First-principles data

dissociation of adsorbed CH3CH(CH3)OH into adsorbed CH3CH(CH2)OH and H on the Ir(111) surface precovered with 1.9 MeCp ligands per nm², simulation cell of 1.61 nm² in the surface plane / harmonic transition-state theory on optB88-vdW//rev-vdW-DF2 (remark: the same calculation in rev-vdW-DF2 missed its lab check on clean surfaces' barriers; any barrier to entering the layer is left out; may be too fast, as any rise to the separated fragments isn't counted) / log10 of the reaction probability per collision from the gas (300 °C, if the layer doesn't block it) -4.9
the reaction chd* → cyclo[CH2CHCHCHCHCH]* + H* on Mo(110) precovered with 1.7 C6H6 per nm², 1.75 nm² cell, chd: 1,3-cyclohexadiene / harmonic transition-state theory on optB88-vdW//rev-vdW-DF2 (remark: the same calculation in rev-vdW-DF2 missed its lab check on clean surfaces' barriers; any barrier to entering the layer is left out; may be too fast, as any rise to the separated fragments isn't counted) / log10 of the reaction probability per collision from the gas (300 °C, if the layer doesn't block it) 0.0
WOCl3–Cl bond-breaking step WOCl4* → WOCl3* + Cl* on Si-terminated t-WSi2(112) with 3.2 N(CH3)2 nm⁻² preadsorbed, simulation cell of 1.24 nm² in the surface plane / harmonic transition-state theory on rev-vdW-DF2 (remark: this method missed its lab check on clean surfaces' barriers; the layer rearranges into a higher form than its reference, and a lower one may exist; any barrier to entering the layer is left out; may be too fast, as any rise to the separated fragments isn't counted) / log10 of the reaction probability per collision from the gas (300 °C, if the layer doesn't block it) 0.0
Rh(CH2CHCH2)(CO)2_ads → Rh(CH2CHCH2)(CO)_ads + CO_ads on the Rh(211) slab (areal density of preadsorbed CO = 7.5 nm⁻²), simulation cell of 1.07 nm² in the surface plane / harmonic transition-state theory on RPBE//rev-vdW-DF2 (remark: may be too fast, as any rise to the separated fragments isn't counted) / log10 of the reaction probability per collision from the gas (300 °C, if the layer doesn't block it) -21.6
reaction MoH2Cp2* → MoH2(Cp)* + (Cp)* on Si-terminated tetragonal MoSi2(112) precovered with 6.1 Cl per nm², simulation cell of 1.65 nm² in the surface plane / harmonic transition-state theory on r2SCAN+rVV10//rev-vdW-DF2 (remark: the same calculation in rev-vdW-DF2 missed its lab check on clean surfaces' barriers; the surface itself rearranges; the layer rearranges into a higher form than its reference, and a lower one may exist; the search may have missed a lower arrangement of the layer; may include a further rebuilding of the surface; DFT didn't follow the whole path; may be too fast, as any rise to the separated fragments isn't counted) / log10 of the reaction probability per collision from the gas (300 °C, if the layer doesn't block it) -20.0
CoH(PF3)4* → CoH(PF3)3* + PF3* on Co-precovered, Si-terminated CoSi2(111) (6.1 Co/nm²), simulation cell of 1.49 nm² in the surface plane / harmonic transition-state theory on r2SCAN+rVV10//rev-vdW-DF2 (remark: the same calculation in rev-vdW-DF2 missed its lab check on clean surfaces' barriers; may include the slab's own magnetism; the program warned about an electronic state; no saddle, as the path falls straight to the products; may be too fast, as any rise to the separated fragments isn't counted; further bonds break past the saddle) / log10 of the reaction probability per collision from the gas (300 °C) 0.0
reaction Al(CH3CH(CH2)CH3)3* → Al(CH3CH(CH2)CH3)2* + CH3CH(CH2)CH3* on Al/Sc-terminated Al3Sc(111) precovered with 2.0 (MeCp) per nm², simulation cell of 2.03 nm² in the surface plane / harmonic transition-state theory on RPBE//rev-vdW-DF2 (remark: the surface itself rearranges; any barrier to entering the layer is left out; may be too fast, as any rise to the separated fragments isn't counted) / log10 of the reaction probability per collision from the gas (300 °C, if the layer doesn't block it) -26.4
reaction Ru(cod)(CO)3* → Ru(cyclo[CCH2CH2CHCHCH2CH2CH])(CO)3* + H* on Ru(0001) precovered with 7.5 CO per nm², 1.59 nm² cell, cod: 1,5-cyclooctadiene / harmonic transition-state theory on rev-vdW-DF2 (remark: this method missed its lab check on clean surfaces' barriers; may be too fast, as any rise to the separated fragments isn't counted) / log10 of the reaction probability per collision from the gas (300 °C, if the layer doesn't block it) 0.0